LDA predicts that the tetragonal LiKS (100) surface (P4/nmm, #129) (17.1 Å thick film) has an ionization potential of 4.2 eV.
r2SCAN predicts that rhombohedral CrRbF6 (R-3, #148) has a net magnetic moment of 0.1 μB per atom.
r2SCAN predicts that PtS2 (Pnnm) has a density of states within about 0.4 eV of the Fermi level of 0.454 states/eV per atom.
r2SCAN+rVV10 predicts that tetragonal WTiN (I41md, #109) has a density of states within about 0.4 eV of the Fermi level of 0.512 states/eV per atom.